DFT results

PBEsol predicts that the (110) surface of CoPtCu2 in P4mm (3.8 Å film) has a work function φ of 5.17 eV.
optB88-vdW predicts that the (001) surface of La5Ir2 in C2/c (10.9 Å thin film) has a work function φ of 2.30 eV.
PBEsol predicts that the (110) surface of Hf2MoRu in P4/mmm (4.6 Å thin film) has a work function φ of 3.95 eV.
rev-vdW-DF2 predicts that the (10-10) surface of MgY2Rh3 in P-3m1 (8.1 Å thin film) has a work function φ of 3.70 eV.
r2SCAN predicts that the (100) surface of WCo2Ni in I4/mmm (7.2 Å film) has a work function φ of 4.83 eV.
r2SCAN gives the (100) surface of SrPtAuSn2 in P4/nmm (9.4 Å thin film) a work function φ of 3.99 eV.
vdW-DF-C09 gives the (101) surface of Sr2PdIn2Sn4 in I4/mmm (17.0 Å film) a work function φ of 3.60 eV.
LDA gives the (11-20) surface of CoNiSn4 in R-3m (8.7 Å thin film) a work function φ of 4.76 eV.
r2SCAN+SOC predicts that the (001) surface of LaZr8 in I4/mmm (9.0 Å thin film) has a work function φ of 3.57 eV.
HSE12s predicts that the (110) surface of Rh5Pd in P4/mmm (7.6 Å thin film) has a work function φ of 5.29 eV.
PBEsol gives the (100) surface of Ba2SrFeO6 in I4/m (11.8 Å thin film) a work function φ of 4.54 eV.
PBEsol predicts that the (110) surface of CaScHf2N4 in Imma (4.6 Å film) has a work function φ of 2.34 eV.